| Formula | Space group | Case | Theory | Remark | Energy of substitution [eV] |
|---|---|---|---|---|---|
| θ-TaN | P-6m2, hexagonal | Na incorporated on the Ta sublattice, site fraction 1/18 | DFT (r2SCAN) | - | 3.91 |
| NiB | Cmcm | Al substituting for Ni, 1 in 12 | DFT (r2SCAN) | - | 1.35 |
| A15 Cr3Ge | - | Cd incorporated on the Ge sublattice, site fraction 1/8 | hybrid DFT (HSE06) | - | 3.56 |
| cubic Y2O3 | Ia-3 | Pb substituting for Y (site 1 of 2), 1 in 16 | SOGGA | doubtful: it includes the strain energy of another functional's geometry | 7.21 |
| Ga2CuLaMg | I-4m2, tetragonal | Au incorporated on the Mg sublattice, site fraction 1/5 | PET-OMat-S (machine-learned potential) | - | -0.70 |
| AuPdRhZr | Pmmm, orthorhombic | Co incorporated on the Pd sublattice, site fraction 1/8 | DFT-PBEsol | - | 0.68 |
| Sc3Ni2In4 | P-6 | Cd substituting for In (11-fold site), 1 in 12 | optPBE-vdW | doubtful: it includes the strain energy of another functional's geometry | 0.07 |
| TiZrBa2O6 | P4mm, tetragonal | Nb incorporated on the Zr sublattice, site fraction 1/4 | DFT (r2SCAN) | - | 2.49 |
| In2Ga2Al3Sb7 | P1 | Te substituting for Sb (site 3 of 7), 1 in 14 | hybrid DFT (HSE06) | doubtful: it includes the strain energy of another functional's geometry | 0.50 |
| HgMg3Se4 | P-43m, cubic | S incorporated on the Se sublattice, site fraction 1/16 | DFT-PBEsol | - | -0.29 |
| ZnSr2TeO6 | C2/m, monoclinic | Ag incorporated on the Zn sublattice, site fraction 1/4 | r2SCAN+rVV10 | - | 4.10 |
| Mg9Ca2Sr | R-3m, rhombohedral | Sc incorporated on the Ca sublattice, site fraction 1/8 | DFT (r2SCAN) | doubtful: it includes the strain energy of another functional's geometry | 0.58 |
| Ba3SiO5 | I4/mcm, tetragonal | Fe incorporated on the Si sublattice, site fraction 1/4 | DFT (r2SCAN) | doubtful: the run may have ended in a false, metastable or unconverged electronic or spin state | 6.06 |
| Al3Cu4Ag | Pmma, orthorhombic | Cd incorporated on the Ag sublattice, site fraction 1/4 | hybrid DFT (HSE06) | - | 0.28 |
| Cd3Mg2S3Te2 | Cm, monoclinic | Sb incorporated on the S sublattice (site 2 of 3), site fraction 1/9 | PET-OMat-S+D3(BJ) (machine-learned potential) | - | 2.23 |
| TaYN2 | R-3m, rhombohedral | La incorporated on the Y sublattice, site fraction 1/7 | r2SCAN+rVV10 | - | 1.21 |
| GaCaLiN2 | P2_1/c, monoclinic | As incorporated on the N sublattice (site 2 of 2), site fraction 1/16 | SOGGA | doubtful: it includes the strain energy of another functional's geometry | 2.35 |
| rhombohedral As | - | substitutional Sn atom, site fraction 1/54 | DFT (LDA) | doubtful: it includes the strain energy of another functional's geometry | -0.21 |
| WCu2O5 | C2/m, monoclinic | P incorporated on the O sublattice (4-fold site), site fraction 1/20 | DFT-PBEsol | - | 1.75 |
| AcCsS2 | R-3m, rhombohedral | As incorporated on the S sublattice, site fraction 1/14 | DFT (LDA) | doubtful: it includes the strain energy of another functional's geometry | 3.49 |
| Ti2NbRu6Al3 | P-3m1 | Ta substituting for Nb, 1 in 4 | PET-OMat-S (machine-learned potential) | - | -0.42 |
| Ca4IrO6 | R-3c | Sn substituting for Ir, 1 in 4 | DFT (LDA) | doubtful: it includes the strain energy of another functional's geometry | -1.71 |
| β-PbO | Pbcm, orthorhombic | Hf incorporated on the Pb sublattice, site fraction 1/16 | BEEF-vdW | doubtful: it includes the strain energy of another functional's geometry | -2.58 |
| Ti4HfN4 | I4/m, tetragonal | Bi incorporated on the Ti sublattice, site fraction 1/16 | DFT (r2SCAN) | - | 8.27 |
| In2Ag9Sr3 | C2/m, monoclinic | Ba incorporated on the Sr sublattice (18-fold site), site fraction 1/6 | PET-OMAD-S (machine-learned potential) | - | -0.07 |
| Si4CGe3 | P-4m2, tetragonal | As incorporated on the Ge sublattice (site 1 of 2), site fraction 1/12 | DFT (r2SCAN) | - | 0.04 |
| Ni2Ti3Zr2 | C2/m, monoclinic | Au incorporated on the Ni sublattice, site fraction 1/8 | AM05 | doubtful: it includes the strain energy of another functional's geometry | 0.08 |
| Ag2Ba3 | R-3, rhombohedral | La incorporated on the Ba sublattice (14-fold site), site fraction 1/18 | r2SCAN+SOC | doubtful: it includes the strain energy of another functional's geometry | 0.26 |
| CdPbSe2 | C2/m, monoclinic | Al incorporated on the Pb sublattice (site 1 of 2), site fraction 1/12 | r2SCAN+rVV10 | doubtful: it includes the strain energy of another functional's geometry | 0.50 |
| CsCl-type AlRu | - | Re incorporated on the Al sublattice, site fraction 1/16 | MS-B86bl | doubtful: it includes the strain energy of another functional's geometry | 0.91 |
| Co2PtPdGe2 | P4mm, tetragonal | Ga incorporated on the Ge sublattice (next to 4 Co, 1 Pd and 4 Pt), site fraction 1/8 | DFT (r2SCAN) | - | -0.51 |
| SiC2N4 | Pn-3m, cubic | Mo incorporated on the Si sublattice, site fraction 1/8 | r2SCAN+D3(BJ)-ATM | - | 3.42 |